Computed values

Q: What does r2SCAN with HSE06 band edges give for the point defect Al_{Ti} in CsNaTiO3 (Cmcm) (in the growth that favours it most)?
A: The ΔHf (EF = E_VBM + Eg/2) is 0.98 eV.

Q: What does r2SCAN with HSE06 band edges give for the point defect Ba_{i} in Ba2Si3O8 (P21) (in the growth that favours it most) (remark: further charges may be stable)?
A: The ΔHf (EF = E_VBM + Eg/2) is 1.41 eV.

Task: estimate the r2SCAN with HSE06 band edges result for the point defect W_{Sn} in rutile SnO2 (P42/mnm) (in the growth that favours it most) (remark: further charges may be stable).
Answer: ΔHf (EF = E_VBM + Eg/2) -1.88 eV

Q: What does r2SCAN with HSE06 band edges give for the point defect K_{Ba} in BaY2O4 (Pnma) (in the growth that favours it most)?
A: The ΔHf (EF = E_VBM + Eg/2) is -0.37 eV.